Calculated properties

- N-doped amorphous In-Ga-O (one N_O, In:Ga = 1:2), O site originally coordinated by two Ga (1.89, 2.10 Å) and two In (2.21, 2.24 Å), Fermi level at the CBM, relative to ½N₂ and ½O₂: DD-PBE0 (remark: a learned potential made the glass; not checked against measurements, and a related check on crystals missed; one site in one model) E_form, charge state +1 5.62 eV, E_form, charge state -1 3.06 eV
- beta-silicon nitride (No. 176), iridium interstitial, overall spin moment 0 μB when the defect charge is -1, 1 μB when it is -2: hybrid DFT (HSE06) (remark: one charge is never the lowest (negative U); from an extrapolated curve; such barriers missed their lab check, and real ones can be far lower) electron capture barrier from Marcus theory (initial charge state -1) 0.09 eV, activation barrier for capture of a hole at charge -2, Marcus model 1.82 eV